polar o-Hf0.5Zr0.5O2 co-doped with cation-site Gd (3.12%) and anion-site F (1.56%) (stress-free, one quasi-random Zr16Hf15GdO63F cell, single domain, axis 1 the long one and 3 along the polarization as counted from fluorite) was studied in DFT-PBEsol (remark: not checked against measurements), where its stiffness matrix element C11 equals 370 GPa, its stiffness matrix element C22 equals 381 GPa, its stiffness matrix element C33 equals 370 GPa, its stiffness matrix element C23 equals 128 GPa, its stiffness matrix element C13 equals 115 GPa and its stiffness matrix element C12 equals 148 GPa.
hexagonal wurtzite Ga0.75Sc0.25N with compensating cation and N vacancies at sublattice site fractions of 2.08% and 2.08% respectively (stress-free, one quasi-random Ga35Sc12N47 cell, single domain) was studied in r2SCAN+rVV10 (remark: not checked against measurements), where its stiffness matrix element C11 equals 272 GPa, its stiffness matrix element C12 equals 129 GPa, its stiffness matrix element C13 equals 104 GPa, its stiffness matrix element C33 equals 254 GPa and its stiffness matrix element C44 equals 72 GPa.
Within r2SCAN+rVV10, wurtzite Ga0.75Sc0.25N with Lu on 12.5% of the cation sites (stress-free, one quasi-random Ga30Sc12Lu6N48 cell, single domain) (remark: not checked against measurements) is found to have a stiffness matrix element C11 of 268 GPa, a stiffness matrix element C12 of 145 GPa, a stiffness matrix element C13 of 125 GPa, a stiffness matrix element C33 of 198 GPa and a stiffness matrix element C44 of 78 GPa.
Within DFT-r2SCAN, wurtzite GaN co-doped with Zn (16.7% of cation sites) and Zr (16.7% of cation sites) ((0001) film at -2% biaxial strain, one quasi-random Ga32Zn8Zr8N48 cell, single domain) (remark: not checked against measurements) is found to have a stiffness matrix element C11 of 309 GPa, a stiffness matrix element C12 of 152 GPa, a stiffness matrix element C13 of 120 GPa, a stiffness matrix element C33 of 309 GPa and a stiffness matrix element C44 of 69 GPa.
polar orthorhombic (Pca21) ZrO2 with Ge on 6.25% of the cation sites (stress-free, one quasi-random Zr30Ge2O64 cell, single domain, axis 1 the long one and 3 along the polarization as counted from fluorite) was studied in DFT (LDA) (remark: not checked against measurements), where its stiffness matrix element C11 equals 350 GPa, its stiffness matrix element C22 equals 380 GPa, its stiffness matrix element C33 equals 381 GPa, its stiffness matrix element C23 equals 135 GPa, its stiffness matrix element C13 equals 118 GPa and its stiffness matrix element C12 equals 141 GPa.
wurtzite-type AlN with lutetium substituted on 8.33% of the cation sites ((0001) film at -2% biaxial strain, one quasi-random Al44Lu4N48 cell, single domain) was studied in DFT (LDA) (remark: not checked against measurements), where its stiffness matrix element C11 equals 388 GPa, its stiffness matrix element C12 equals 169 GPa, its stiffness matrix element C13 equals 128 GPa, its stiffness matrix element C33 equals 371 GPa and its stiffness matrix element C44 equals 96 GPa.
Within DFT-r2SCAN, wurtzite-type Al0.67Sc0.33N substituted with magnesium on 12.5% of the cation sites and compensating nitrogen vacancies on 4.17% of the nitrogen sites (stress-free, one quasi-random Al26Sc16Mg6N46 cell, single domain) (remark: not checked against measurements) is found to have a stiffness matrix element C11 of 260 GPa, a stiffness matrix element C12 of 130 GPa, a stiffness matrix element C13 of 116 GPa, a stiffness matrix element C33 of 158 GPa and a stiffness matrix element C44 of 95 GPa.
Within r2SCAN+rVV10, Pca2₁ Hf0.5Zr0.5O2 with 3.12% Ba on cation sites, compensated by vacancies on 1.56% of O sites ((111) film at +3% biaxial strain, one quasi-random Zr16Hf15BaO63 cell, single domain, axis 1 the long one and 3 along the polarization as counted from fluorite) (remark: not checked against measurements) is found to have a stiffness matrix element C11 of 213 GPa, a stiffness matrix element C22 of 333 GPa, a stiffness matrix element C33 of 339 GPa, a stiffness matrix element C23 of 93 GPa, a stiffness matrix element C13 of 44 GPa and a stiffness matrix element C12 of 66 GPa.